DFT results

Within the study of adsorption in BEEF-vdW (on RPBE's structures), the (111) surface plane of orthorhombic IrZn2Al4 (#63) (slab: large) is found to have a BEEF-vdW error estimate for E_ads(Cl) of 0.16 eV, a BEEF-vdW ensemble standard deviation of the OH adsorption energy of 0.22 eV and a standard deviation of E_ads(Cl) − E_ads(OH) over the BEEF-vdW ensemble of 0.14 eV.
The (0001) surface plane of trigonal PtTi4Te8 (#164) (slab: large) was studied in the study of adsorption in BEEF-vdW (on RPBE's structures), where its BEEF-vdW error estimate for E_ads(Cl) equals 0.14 eV.
The (10-10) surface plane of C14 Laves phase MgZn2 (slab: large) was studied in the study of adsorption in BEEF-vdW (on RPBE's structures), where its BEEF-vdW error estimate for E_ads(Cl) equals 0.24 eV, its BEEF-vdW ensemble standard deviation of the OH adsorption energy equals 0.34 eV and its standard deviation of E_ads(Cl) − E_ads(OH) over the BEEF-vdW ensemble equals 0.14 eV.